Task: estimate the r2SCAN on HSE06 geometries result for the lithium–tin complex (Li<sub>Ga</sub>–Sn<sub>Ga</sub>) in β-gallium(III) oxide (charge 0, spin 1/2, on the Ga site with 6 O at a mean 2.00 Å and the Ga site with 6 O at a mean 2.00 Å, about C1 symmetry, nucleus: Li with 6 O at 1.97 to 2.16 Å, part of the defect, 2.15 Å from the atom with the most spin).
Answer: isotropic hyperfine constant a(⁷Li) -1.72 MHz, dipolar HFCC A<sub>dip</sub> of ⁷Li (A∥ = A<sub>iso</sub> + 2A_dip) 2.09 MHz, quadrupole coupling constant χ(⁷Li) -0.12 MHz and N↑ − N↓ in the atom's Voronoi cell -0.002 electrons

Q: What does PBEsol on HSE06 geometries give for Al on Ga's site next to Li on Ga's site in wurtzite GaN (P63mc) (charge 0, spin 1, about C1 symmetry, nucleus: Li with 4 N at 1.92 to 2.32 Å, part of the defect, 2.27 Å from the atom with the most spin)?
A: The isotropic hyperfine constant a(⁷Li) is -4.93 MHz, the dipolar HFCC A<sub>dip</sub> of ⁷Li (A∥ = A<sub>iso</sub> + 2A_dip) is -0.70 MHz, the quadrupole coupling constant χ(⁷Li) is 0.32 MHz and the N↑ − N↓ in the atom's Voronoi cell is 0.038 electrons.